{"compound": "solid Cu(tmeda)(C6F12O3) (C6F12O3 has SMILES [O-]C(OC([O-])(C(F)(F)F)C(F)(F)F)(C(F)(F)F)C(F)(F)F)", "system": "molecular solid, space group P1, 2 formula units in the primitive cell", "method": "rev-vdW-DF2", "mean Cu-O bond length [Å]": 1.931, "mean Cu-N bond length [Å]": 2.040, "shortest intermolecular F-H contact [Å]": 2.37, "shortest intermolecular F-C contact [Å]": 3.09, "shortest intermolecular F-F contact [Å]": 2.79, "shortest intermolecular Cu-F contact [Å]": 3.99}